DFT results

Calculations on S substituting for As (next to 1 Ga and 3 In) in InGaAs2 [P3m1] (1 in 18) with DFT-PBE yield a lattice constant a of 4.225 Å, a lattice constant c of 6.915 Å, a mean distance from the doped site to its 4 nearest neighbours of 2.620 Å and a change in volume per atom of 0.018 %. With PET-OMAD-S+D3(BJ) (machine-learned potential), we obtain for titanium orthosilicate (110) [Imm2, orthorhombic] (14.6 Å thick) a surface energy of 1.34 J/m2. Calculations on the (010) surface of BeZn2S2Se [Imm2] (11.1 Å film) with PBE0@PBE yield an electron affinity of 2.48 eV. With DFT-PBEsol, we obtain for aluminum on a lattice site (Al_Co) in β-cobalt (1/27 substitution) a lattice constant a of 3.473 Å, a mean distance from the doped site to its 12 nearest neighbours of 2.499 Å and a change in volume per atom of 0.646 %. Calculations on rocksalt cesium chloride (110) (22.5 Å thick) with WC yield an ionization potential of 5.23 eV. As measured, CsCl (Pm-3m) has an ionisation energy of 7.71 eV (photoelectric threshold). With PW91, we obtain for a sheet of PbCl2 an ionization potential of 7.38 eV. Calculations on RhCo₂ (10-10) [P-3m1, trigonal] (6.7 Å thick) with DFT-PBEsol yield a theoretical band gap of 0.00 eV. With DFT-PBE, we obtain for ordered InP₀.₂₅As₀.₇₅ [Cmm2, orthorhombic] a lattice constant a of 8.679 Å, a lattice constant b of 17.33 Å and a lattice constant c of 6.126 Å.